Relaxed structures from a DFT study of these cases:
- HfCl4 adsorbed on a full inhibitor layer of imidazole (bound by imidazole → C3H3N2* + ½ H2; 6.1 per nm²) on bare W(110)
- the reaction HfCl4 → HfCl3* + Cl* at a full inhibitor layer of imidazole (bound by imidazole → C3H3N2* + ½ H2; 6.1 per nm²) on bare W(110)
- the reaction [C3H2N2]H* + HfCl4 → [C3H2N2]HfCl3* + HCl at a full inhibitor layer of imidazole (bound by imidazole → C3H3N2* + ½ H2; 6.1 per nm²) on bare W(110)
- HfCl4 adsorbed on a full inhibitor layer of imidazole (bound by imidazole → C3H3N2* + ½ H2; 6.1 per nm²), less one molecule per cell, on bare W(110)
- the reaction HfCl4 → HfCl3* + Cl* at a full inhibitor layer of imidazole (bound by imidazole → C3H3N2* + ½ H2; 6.1 per nm²), less one molecule per cell, on bare W(110)

They can include metastable forms and reference structures, such as a clean host or a free molecule. Learned potentials proposed many of the starting structures, and made any amorphous part.

A slab (C24Cl4H24HfN16W84), relaxed in r2SCAN+rVV10 with the first 42 atoms held:
153
Lattice="12.9382 0 0 -5.9863 11.47 0 0 0 27.5" pbc="T T F"
W 3.862 0.273 6
W 11.586 0.819 6
W 6.373 1.365 6
W 1.159 1.912 6
W 8.883 2.458 6
W 3.669 3.004 6
W -1.545 3.55 6
W 6.179 4.096 6
W 0.965 4.643 6
W 8.69 5.189 6
W 3.476 5.735 6
W -1.738 6.281 6
W 5.986 6.827 6
W 0.772 7.374 6
W 8.497 7.92 6
W 3.283 8.466 6
W -1.931 9.012 6
W 5.793 9.558 6
W 0.579 10.104 6
W -4.635 10.651 6
W 3.09 11.197 6
W 0 0 8.235
W 7.724 0.546 8.235
W 2.51 1.092 8.235
W 10.235 1.639 8.235
W 5.021 2.185 8.235
W -0.193 2.731 8.235
W 7.531 3.277 8.235
W 2.317 3.823 8.235
W 10.042 4.37 8.235
W 4.828 4.916 8.235
W -0.386 5.462 8.235
W 7.338 6.008 8.235
W 2.124 6.554 8.235
W -3.09 7.101 8.235
W 4.635 7.647 8.235
W -0.579 8.193 8.235
W 7.145 8.739 8.235
W 1.931 9.285 8.235
W -3.283 9.832 8.235
W 4.441 10.378 8.235
W -0.772 10.924 8.235
W 6.4 1.352 10.445
W -1.533 3.548 10.441
W -1.76 6.301 10.446
W 3.294 8.448 10.442
W -1.932 9.005 10.434
W 3.857 0.269 10.474
W 11.576 0.824 10.487
W 1.157 1.892 10.507
W 8.871 2.472 10.455
W 3.678 3.011 10.482
W 6.172 4.093 10.482
W 0.958 4.643 10.461
W 8.696 5.189 10.455
W 3.468 5.715 10.513
W 5.977 6.808 10.486
W 0.799 7.368 10.457
W 8.485 7.922 10.465
W 5.797 9.577 10.499
W 0.58 10.097 10.472
W -4.64 10.655 10.489
W 3.093 11.195 10.489
W 7.71 0.564 12.641
W 5.029 2.198 12.628
W -0.158 2.78 12.641
W -0.442 5.479 12.575
W 7.36 5.994 12.614
W -0.6 8.249 12.642
W 7.114 8.704 12.637
W -3.318 9.8 12.624
W 2.489 1.109 12.703
W 10.268 1.678 12.654
W 7.509 3.217 12.712
W 2.365 3.743 12.716
W 10.059 4.393 12.658
W 2.067 6.579 12.667
W -3.078 7.079 12.747
W 4.553 7.665 12.668
W 1.91 9.268 12.68
W 4.442 10.328 12.654
W -0.766 10.914 12.652
W 12.936 -0.001 12.807
W 4.805 5.017 12.799
C 0.526 4.131 14.233
N 1.02 5.482 14.282
C 5.812 6.149 14.3
N 6.584 7.366 14.278
C 4.006 2.68 14.42
N 0.459 11.231 14.44
N 1.4 0.232 14.531
C 10.59 0.755 14.535
N 3.768 4.066 14.464
C 1.473 10.277 14.499
C -3.653 10.671 14.532
N 5.464 11.133 14.479
C 9.407 3.963 14.654
C -1.241 8.077 14.684
N 8.182 3.392 14.803
N -2.393 7.389 14.886
N 0.109 3.857 15.543
C 7.275 7.478 15.47
C 0.789 5.955 15.582
H 7.971 8.291 15.607
C 6.335 0.371 15.687
N 3.7 2.235 15.698
H -0.593 3.144 15.689
H 6.171 4.66 15.706
N 5.96 5.657 15.701
C 1.162 0.618 15.846
N 10.211 0.865 15.838
C 3.337 4.403 15.754
N 1.898 10.285 15.809
N -3.312 10.491 15.846
C 5.538 10.568 15.753
H 5.659 1.185 15.858
H 3.615 1.262 15.945
N 9.88 4.19 15.913
H 1.155 6.921 15.875
N -0.793 8.464 15.912
H 2.953 5.383 15.974
H 6.127 9.693 15.962
H 0.464 1.394 16.097
C 7.907 3.267 16.14
H -2.231 4.74 16.095
Cl 3.801 7.803 16.087
H 0.066 8.975 16.058
H 2.697 9.754 16.13
H 9.506 1.515 16.164
C -2.619 7.308 16.238
H -2.692 9.764 16.176
C 0.206 4.992 16.323
C 6.975 6.465 16.318
H 6.998 2.83 16.513
C 3.258 3.266 16.487
C 1.223 11.249 16.534
C 4.786 11.312 16.594
H -3.459 6.785 16.658
C -4.069 11.32 16.665
C 8.955 3.781 16.857
C -1.624 7.974 16.901
H 7.514 6.107 17.183
H -0.059 4.997 17.368
H 2.927 3.12 17.501
Hf 4.791 6.252 17.625
H 1.419 11.436 17.578
H 4.607 11.205 17.652
H -4.012 11.274 17.74
H 9.108 3.882 17.918
H -1.426 8.108 17.952
Cl 5.854 4.302 18.561
Cl 2.728 5.864 18.745
Cl 5.68 7.888 19.076

A slab (C24H24N16W84), relaxed in r2SCAN+rVV10 with the first 42 atoms held:
148
Lattice="12.9382 0 0 -5.9863 11.47 0 0 0 25" pbc="T T F"
W 3.862 0.273 6
W 11.586 0.819 6
W 6.373 1.365 6
W 1.159 1.912 6
W 8.883 2.458 6
W 3.669 3.004 6
W -1.545 3.55 6
W 6.179 4.096 6
W 0.965 4.643 6
W 8.69 5.189 6
W 3.476 5.735 6
W -1.738 6.281 6
W 5.986 6.827 6
W 0.772 7.374 6
W 8.497 7.92 6
W 3.283 8.466 6
W -1.931 9.012 6
W 5.793 9.558 6
W 0.579 10.104 6
W -4.635 10.651 6
W 3.09 11.197 6
W 0 0 8.235
W 7.724 0.546 8.235
W 2.51 1.092 8.235
W 10.235 1.639 8.235
W 5.021 2.185 8.235
W -0.193 2.731 8.235
W 7.531 3.277 8.235
W 2.317 3.823 8.235
W 10.042 4.37 8.235
W 4.828 4.916 8.235
W -0.386 5.462 8.235
W 7.338 6.008 8.235
W 2.124 6.554 8.235
W -3.09 7.101 8.235
W 4.635 7.647 8.235
W -0.579 8.193 8.235
W 7.145 8.739 8.235
W 1.931 9.285 8.235
W -3.283 9.832 8.235
W 4.441 10.378 8.235
W -0.772 10.924 8.235
W 6.403 1.351 10.445
W -1.532 3.547 10.443
W -1.758 6.298 10.449
W 3.294 8.446 10.434
W -1.929 9.005 10.436
W 3.858 0.268 10.475
W 11.576 0.825 10.484
W 1.155 1.892 10.509
W 8.869 2.473 10.455
W 3.676 3.013 10.481
W 6.17 4.093 10.479
W 0.959 4.645 10.465
W 8.696 5.187 10.457
W 3.472 5.716 10.516
W 5.982 6.808 10.477
W 0.8 7.365 10.46
W 8.488 7.925 10.462
W 5.796 9.576 10.497
W 0.578 10.096 10.472
W -4.639 10.657 10.489
W 3.092 11.195 10.49
W 7.711 0.567 12.649
W 10.262 1.687 12.648
W 5.035 2.197 12.615
W -0.16 2.785 12.648
W -0.437 5.476 12.585
W 7.352 6 12.594
W 7.133 8.711 12.63
W -3.315 9.811 12.628
W 2.487 1.109 12.703
W 7.492 3.232 12.713
W 2.369 3.743 12.718
W 10.051 4.393 12.669
W 2.079 6.575 12.679
W -3.089 7.082 12.735
W 4.567 7.659 12.665
W -0.605 8.241 12.651
W 1.918 9.253 12.672
W 4.446 10.325 12.656
W -0.76 10.911 12.653
W 12.921 0 12.808
W 4.816 5.015 12.808
C 0.528 4.139 14.241
N 1.043 5.484 14.294
C 5.755 6.255 14.348
N 6.59 7.413 14.272
C 4.005 2.652 14.4
N 1.359 0.236 14.531
C 10.553 0.796 14.536
N 3.775 4.042 14.48
C 1.473 10.241 14.47
C -3.658 10.706 14.524
N 5.396 11.149 14.498
N 0.478 11.214 14.455
C 9.35 4.034 14.67
C -1.28 8.061 14.687
N 8.098 3.523 14.81
N -2.452 7.399 14.871
N 0.101 3.864 15.556
C 0.806 5.962 15.59
C 7.084 7.686 15.552
C 6.407 0.336 15.717
N 3.727 2.172 15.669
H -0.653 3.199 15.671
N 5.77 5.938 15.702
H 7.789 8.486 15.703
C 1.12 0.619 15.845
N 10.16 0.931 15.837
C 3.364 4.343 15.783
N 1.923 10.187 15.778
N -3.286 10.556 15.839
C 5.421 10.582 15.774
H 3.63 1.192 15.878
H 5.745 1.157 15.921
N 9.807 4.276 15.934
H 1.15 6.942 15.864
N -0.855 8.449 15.926
H 5.98 9.689 15.99
H 2.816 9.77 16.003
H 0.398 1.375 16.094
H 9.451 1.589 16.136
C 7.779 3.468 16.139
H -2.293 4.809 16.115
H 5.336 5.105 16.064
H 3.124 5.348 16.08
H 0.003 8.958 16.084
C -2.722 7.338 16.213
H -2.667 9.826 16.165
C 0.201 5.01 16.328
C 6.575 6.779 16.415
H 6.828 3.098 16.49
C 3.31 3.195 16.495
C 1.302 11.178 16.53
H 9.336 6.853 16.6
C 4.683 11.357 16.602
C -4.077 11.352 16.659
C 8.837 3.948 16.867
C -1.727 7.989 16.898
H -0.107 5.031 17.362
H 2.984 3.016 17.506
H 6.745 6.649 17.471
H 1.538 11.344 17.57
H -3.993 11.331 17.734
H 4.494 11.274 17.66
H 8.979 4.087 17.926
H -1.562 8.137 17.952

A slab (C24Cl4H24HfN16W84), relaxed in r2SCAN+rVV10 with the first 42 atoms held:
153
Lattice="12.9382 0 0 -5.9863 11.47 0 0 0 27.5" pbc="T T F"
W 3.862 0.273 6
W 11.586 0.819 6
W 6.373 1.365 6
W 1.159 1.912 6
W 8.883 2.458 6
W 3.669 3.004 6
W -1.545 3.55 6
W 6.179 4.096 6
W 0.965 4.643 6
W 8.69 5.189 6
W 3.476 5.735 6
W -1.738 6.281 6
W 5.986 6.827 6
W 0.772 7.374 6
W 8.497 7.92 6
W 3.283 8.466 6
W -1.931 9.012 6
W 5.793 9.558 6
W 0.579 10.104 6
W -4.635 10.651 6
W 3.09 11.197 6
W 0 0 8.235
W 7.724 0.546 8.235
W 2.51 1.092 8.235
W 10.235 1.639 8.235
W 5.021 2.185 8.235
W -0.193 2.731 8.235
W 7.531 3.277 8.235
W 2.317 3.823 8.235
W 10.042 4.37 8.235
W 4.828 4.916 8.235
W -0.386 5.462 8.235
W 7.338 6.008 8.235
W 2.124 6.554 8.235
W -3.09 7.101 8.235
W 4.635 7.647 8.235
W -0.579 8.193 8.235
W 7.145 8.739 8.235
W 1.931 9.285 8.235
W -3.283 9.832 8.235
W 4.441 10.378 8.235
W -0.772 10.924 8.235
W 0.944 4.635 10.445
W 0.794 7.367 10.449
W 3.292 8.468 10.436
W -1.93 8.992 10.429
W 3.853 0.262 10.475
W 11.572 0.829 10.467
W 6.387 1.376 10.475
W 1.159 1.893 10.477
W 8.876 2.473 10.47
W 3.662 3.003 10.492
W -1.539 3.55 10.461
W 6.176 4.104 10.472
W 8.702 5.194 10.463
W 3.483 5.736 10.479
W -1.744 6.287 10.47
W 5.991 6.818 10.494
W 8.495 7.922 10.474
W 5.8 9.556 10.475
W 0.578 10.1 10.476
W -4.638 10.655 10.481
W 3.08 11.195 10.495
W 5.057 2.208 12.613
W 2.286 3.835 12.633
W 10.043 4.409 12.649
W 7.358 6.012 12.614
W 2.077 6.521 12.567
W -0.587 8.185 12.64
W -3.286 9.836 12.622
W -0.765 10.888 12.617
W 0.046 0.014 12.683
W 7.719 0.577 12.662
W 2.583 1.104 12.735
W 10.233 1.681 12.717
W -0.218 2.704 12.672
W 7.49 3.237 12.728
W 4.806 4.941 12.741
W -0.373 5.495 12.699
W 4.576 7.715 12.702
W 7.118 8.72 12.652
W 1.939 9.299 12.745
W 4.484 10.368 12.658
W -3.113 7.094 12.776
C 5.757 6.144 14.243
N 6.282 7.464 14.178
C 3.442 2.444 14.32
N 3.7 3.856 14.353
N 0.338 11.31 14.413
C 1.368 10.386 14.484
C -3.75 10.756 14.498
C -0.004 3.56 14.646
Cl 2.805 7.685 14.601
N -4.989 11.351 14.648
C 10.173 0.781 14.704
C 9.384 3.999 14.666
C -1.22 8.005 14.672
N 4.619 10.962 14.696
N 8.13 3.489 14.802
N -0.192 4.899 14.773
N -2.461 7.492 14.883
H 7.523 8.601 15.516
N 5.973 5.782 15.64
C 6.791 7.792 15.551
C 6.126 0.401 15.673
N 3.247 2.117 15.651
C 3.514 4.295 15.664
H 8.137 5.993 15.714
H 5.39 1.169 15.836
H 5.982 4.778 15.775
N 1.726 10.351 15.814
N -3.256 10.606 15.779
N 0.209 3.093 15.909
N 9.84 4.229 15.93
H 3.597 5.334 15.924
N -0.742 8.401 15.887
C 0.731 0.008 15.994
N 10.017 1.099 16.019
H 3.006 1.189 15.959
H 0.177 8.798 16.024
H -2.415 10.085 15.991
C 4.748 10.497 15.974
H 0.426 2.131 16.118
C 7.824 3.394 16.134
H -2.196 4.637 16.142
C -0.056 5.258 16.088
C 7.221 6.471 16.058
C -2.738 7.559 16.23
H 5.133 9.509 16.173
H 2.551 9.882 16.166
H 12.712 0.337 16.363
H 9.639 1.973 16.362
H -0.115 6.275 16.425
H 6.889 2.999 16.497
C 3.264 3.229 16.453
C 0.996 11.276 16.534
H -3.663 7.23 16.67
C -4.2 10.976 16.702
C 10.363 0.032 16.823
C 0.185 4.126 16.817
C 8.885 3.866 16.861
C -1.671 8.117 16.875
H 3.089 3.178 17.515
Hf 5.836 7.078 17.573
H 1.152 11.424 17.59
Cl 3.5 7.691 17.722
H -4.07 10.827 17.761
H 10.32 0.074 17.899
H 0.353 3.984 17.871
H 9.006 4.02 17.919
H -1.487 8.301 17.921
Cl 5.856 5.002 18.762
Cl 7.054 8.659 18.842
